Calculated properties

We ran r²SCAN+rVV10 on the band of the O-H stretch of weakly hydrogen-bonded OH bonded to Si (one mode per cell) at the reacting site after the step Zn-O-H* + Hf(NMe2)4 → Zn-O-Hf(NMe2)3* + HNMe2 (earlier: ZnMe2 binds at O-H and loses Me as CH4, then H2O replaces the grafted group's Me with OH, releasing CH4) on SiO₂(101) (α-cristobalite, 4.9 single silanols/nm²) (supercell cross-section 1.6 nm²) (remark: such values missed their lab check in r2SCAN+rVV10; the product may have lower forms) and found that its ν̃_harm is 3627 cm-1 and its ν̃_harm with H replaced by ²H is 2642 cm-1.

We ran DFT-PBEsol on the band of the rock of CH3 bonded to N (the highest in wavenumber of 4 such; 3 modes per cell) at the reacting site after the step C-H* + Hf(NMe2)4 → C-Hf(NMe2)3* + HNMe2 on H-terminated diamond(111) (one H per surface C atom) (supercell cross-section 0.9 nm²) (remark: the product may have lower forms) and found that its intensity-weighted band center in the harmonic approximation is 1227 cm-1.

When silicon substituting for hafnium paired with silicon substituting for hafnium in ordered Hf₀.₅Zr₀.₅O₂ (Pc) (polar orthorhombic phase, Hf and Zr in alternate (001) planes, charge 0, C1 symmetry, local vibrational mode: the highest of 3 found about its light atoms, mostly of atoms other than the defect's Si and Si) is calculated with HSE06 at r²SCAN's lattice (remark: its lab check passed, but had no case like this; may lie within the host's longitudinal optical band), the ω_harm (96-site cell, 1 k-point) is 833 cm-1.

When the band of the rock of CH3 bonded to N (the 2nd highest in wavenumber of 4 such; one mode per cell) at the reacting site after the step SiMe3(NMe2) → SiMe3* + NMe2* on clean (110) surface of molybdenum (supercell cross-section 1.1 nm²) is calculated with rev-vdW-DF2 (remark: such values missed their lab check in r2SCAN+rVV10; the product may have lower forms), the ν̃_harm is 1090 cm-1.

We ran rev-vdW-DF2 on the band of the bend of OH bonded to two Hf (the higher in wavenumber of 2 such; 2 modes per cell) at the reacting site before the step O-H* + SiCl4 → O-SiCl3* + HCl on hydroxylated monoclinic HfO2(-111), with 2.3 terminal OH and 2.3 bridging OH per nm² (1.3 nm² cell) (remark: such values missed their lab check in r2SCAN+rVV10) and found that its intensity-weighted band center in the harmonic approximation is 1075 cm-1.

When the band of the antisymmetric Si-N stretch of NH bonded to two Si (one mode per cell) at the reacting site before the step N-H* + HfCl4 → N-HfCl3* + HCl on β-Si3N4(0001) with 6.0 NH2 and 6.0 NH per nm² (1.5 nm² cell) is calculated with rev-vdW-DF2 (remark: such values missed their lab check in r2SCAN+rVV10; less sure, as it couples to atoms that were held), the ν̃_harm is 927 cm-1.

When phosphorus substituting for nitrogen paired with a nitrogen vacancy in hexagonal GaN (charge +3, Cs symmetry, local vibrational mode: the highest of 3, in a phonon gap) is calculated with PBEsol at r²SCAN's lattice (remark: its lab check passed, but had no case like this), the ν_harm is 496 cm-1.

We ran r²SCAN+rVV10 on the band of the C-H stretch of CH bonded to two C and Pt (the lower in wavenumber of 2 such; one mode per cell) at the reacting site after the step Pt(MeCp)Me3 → Pt(MeCp)Me2* + Me* on Ru(0001) with a (2×2) O adlayer at quarter-monolayer coverage in hcp hollows (supercell cross-section 1.0 nm²) (remark: such values missed their lab check in r2SCAN+rVV10; the product may have lower forms) and found that its ν̃_harm is 3001 cm-1, its anharmonic vibrational frequency in the Morse approximation is 2852 cm-1 and its ν̃_harm with H replaced by ²H is 2223 cm-1.

When the band of the symmetric Ru-C stretch of CH bonded to two C and Ru (mixed with the motion of the slab's own bonds; one mode per cell) at the reacting site after the step Si-H* + Ru(EtCp)(dmpd) → Si-Ru(EtCp)* + Hdmpd (dmpd = 2,4-dimethylpentadienyl) on (2×1)-reconstructed Si(100) surface with each dimer atom capped by a single H (supercell cross-section 1.2 nm²) is calculated with r²SCAN+rVV10 (remark: the product may have lower forms; less sure, as it couples to atoms that were held), the ν̃_harm is 407 cm-1 and the ν̃_harm with H replaced by ²H is 389 cm-1.

When beryllium substituting for indium in bixbyite In₂O₃ (charge -1, C1 symmetry, local vibrational mode: the 2nd highest of 3 found about its light atoms) is calculated with RPBE at r²SCAN's lattice (remark: its lab check passed, but had no case like this), the ν_harm is 743 cm-1.

When the band of the bend of OH bonded to Ga and In (mixed with the antisymmetric W-F stretch of F bonded to W; the 4th highest in wavenumber of 4 such; one mode per cell) at the reacting site before the step O-H* + O-WF5* → (O)2WF4* + HF (earlier: WF6 binds at O-H and loses F as HF) on a-InGaZnO₄ terminated by OH at an areal density of 6.9 nm⁻² (supercell cross-section 1.2 nm²) is calculated with r²SCAN+rVV10 (remark: such values missed their lab check in r2SCAN+rVV10; one small patch, and a learned potential made the glass), the ν̃_harm is 482 cm-1.

When boron substituting for aluminum paired with interstitial nitrogen in w-AlN (charge -1, Cs symmetry, local vibrational mode: the highest of 3, shared by the defect's N and B) is calculated with HSE06 at r²SCAN's lattice, the ν_harm is 1235 cm-1.

When the band of the Ir-C stretch of CH3 bonded to Ir (one mode per cell) at the reacting site after the step GaMe3 → GaMe2* + Me* on clean (111) surface of iridium (supercell cross-section 1.0 nm²) is calculated with DFT-PBEsol (remark: such values missed their lab check in r2SCAN+rVV10; the product may have lower forms), the ν̃_harm is 507 cm-1.

We ran PBEsol at r²SCAN's lattice on C on P's site next to C on P's site in zinc-blende InP (F-43m) (charge +2, Cs symmetry, local vibrational mode: the highest of 5, mainly a stretch of C-C) and found that its ω_harm (64-site cell, 1 k-point) is 1824 cm-1.

When the band of the antisymmetric deformation of GeH3 bonded to Ge (2 modes per cell) at the reacting site after the step GeH4(g) → GeH3* + H* (at the two atoms of one dimer (bare Ge and bare Ge)) on clean Ge(001)-2×1 (2.6 nm² cell) is calculated with DFT-PBEsol (remark: the product may have lower forms), the intensity-weighted band center in the harmonic approximation is 843 cm-1.

When a zirconium vacancy paired with hydrogen in an interstitial position in zircon-type ZrSiO₄ (charge -3, C1 symmetry, local vibrational mode: the only one, mainly a stretch of O-H) is calculated with DFT-r2SCAN, the ν_harm is 3573 cm-1, the harmonic vibrational frequency of the deuterated defect (H → D) is 2605 cm-1 and the harmonic vibrational frequency with ¹⁸O substituted for ¹⁶O at an O site 0.97 Å from the defect H atom is 3561 cm-1.

When interstitial Li in beta-Ga2O3 (C2/m) (charge +1, Cs symmetry, local vibrational mode: the only one, mainly a stretch of O-Li) is calculated with PBEsol at r²SCAN's lattice (remark: its lab check passed, but had no case like this), the ν_harm is 843 cm-1.

When the band of the rock of NH2 bonded to two Rh (2 modes per cell) at the reacting site after the step N2H4 → NH2* + NH2* (N2H4 dissociates at its N-N bond) on clean (111) surface of rhodium (supercell cross-section 1.0 nm²) is calculated with DFT-PBEsol (remark: such values missed their lab check in r2SCAN+rVV10; the product may have lower forms), the intensity-weighted band center in the harmonic approximation is 618 cm-1.

We ran DFT-PBEsol on the band of the bend of OH bonded to three Al (the 2nd highest in wavenumber of 4 such; one mode per cell) at the reacting site after the step O-H* + HfCl4 → O-HfCl3* + HCl on α-Al₂O₃(11̄02) (hydroxylated, terminal OH: 4.1 nm⁻², bridging OH: 4.1 nm⁻²) (supercell cross-section 1.2 nm²) (remark: such values missed their lab check in r2SCAN+rVV10; the product may have lower forms) and found that its ν̃_harm is 1182 cm-1.

When the band of the rock of CH3 bonded to N (the 3rd highest in wavenumber of 3 such; one mode per cell) at the reacting site after the step SiMe3* → SiMe2* + Me* (earlier: SiMe3(NMe2) dissociates at its bond to NMe2) on bare Al(111) (1.1 nm² cell) is calculated with rev-vdW-DF2 (remark: such values missed their lab check in r2SCAN+rVV10; the product may have lower forms), the ν̃_harm is 1070 cm-1.

We ran RPBE at r²SCAN's lattice on phosphorus substituting for sulfur in zincblende ZnS (charge +3, C1 symmetry, local vibrational mode: the 3rd highest of 4 found about its light atoms, mostly of atoms other than the defect's P, in a phonon gap) (remark: its lab check passed, but had no case like this; the defect has a further local mode, which wasn't calculated; the cell may be too small) and found that its ω_harm (64-site cell, 1 k-point) is 265 cm-1.

When tantalum substituting for tungsten paired with hydrogen in an interstitial position in 2H-WS₂ (2H polytype, at the measured lattice, charge 0, C2v symmetry, local vibrational mode: the 3rd highest of 4) is calculated with DFT-r2SCAN, the ν_harm is 775 cm-1 and the harmonic vibrational frequency of the deuterated defect (H → D) is 561 cm-1.

We ran HSE06 at r²SCAN's lattice on aluminum substituting for zinc in wurtzite ZnO (charge +1, C3v symmetry, local vibrational mode: the 2nd highest of 5, mainly a stretch of O-Al) (remark: its lab check passed, but had no case like this) and found that its ν_harm is 688 cm-1.

When phosphorus substituting for tellurium paired with phosphorus substituting for tellurium in cubic CdTe (charge +2, C1 symmetry, further mode above the host's phonon bands: the 2nd highest of 3, largest on a Cd with 3 Te as neighbours) is calculated with DFT-r2SCAN, the ν_harm is 171 cm-1.